{"formula": "OH adsorbed on fluorinated β-Ga2O3(010), with 2.9 terminal F and 8.7 bridging F per nm²", "case": "coverage 0.73 per nm², intact", "xc": "RPBE-D3//r2SCAN+rVV10", "remark": "not checked against measurements; the surface is metastable, as it has a lower form", "adsorption energy (negative if bound) [eV]": -1.09}
{"formula": "acetylacetone (enol) adsorbed on Si(100)-(2×1), with one F on each dimer atom", "case": "coverage 0.85 per nm², intact", "xc": "ωB97M-V//r2SCAN+rVV10", "remark": "not checked against measurements", "adsorption energy (negative if bound) [eV]": -0.88}